Calculated properties

- wurtzite GaN (P63mc), interstitial Ir, charge +2, spin 1/2, about Cs symmetry, nucleus: Ga with 4 N at 1.92 to 1.96 Å, 5.45 Å from the atom with the most spin: r2SCAN on HSE06 geometries (remark: this charge is never the stable one) quadrupole coupling eQVzz/h of ⁶⁹Ga -10.1 MHz, net spin on the atom (in its Voronoi cell) 0.004 electrons
- bare cubic TaN(100), distorted, B atom (bonded to 4 H and B; one of 2 alike) of intact adsorbed B2H6, coverage 0.65 per nm²: PBEsol ΔSCF on r2SCAN+rVV10 geometries (remark: not checked against measurements; the thin slab distorts; the surface is metastable, as it has a lower form; the slab is probably too thin, so it may be 0.4 eV off; at best metastable, as a reacted form is lower) core-level B 1s binding-energy shift (relative to B bonded to 4 H and B in gaseous B2H6, after adding the adsorbate-free surface's work function) -3.62 eV
- pristine tantalum (110) substrate, surface Ta atom (bonded to 10 Ta, and to 2 Cl of the adsorbate; level with the adsorbate-free surface's top heavy atom) beside reacted WCl5 (split into ClW (on Ta) and 4 × Cl (on Ta)), coverage 0.81 per nm²: r2SCAN+rVV10 (remark: other products may be lower) shortest bond length Ta-Ta 2.75 Å, longest bond length Ta-Ta 3.33 Å, shortest bond length Ta-Cl (to the adsorbate) 2.52 Å, longest bond length Ta-Cl (to the adsorbate) 2.89 Å
- monoclinic HfO₂(1̄11), bare, reaction Si2Cl6 → SiCl3* + SiCl3* (dissociative adsorption; SiCl3 = trichlorosilyl), 1.31 nm² cell: RPBE//r2SCAN+rVV10 (remark: not checked against measurements) reaction energy (from the separated reactants to the product) 2.18 eV, reaction energy (from the separated reactants to the product, at the best site found) -0.61 eV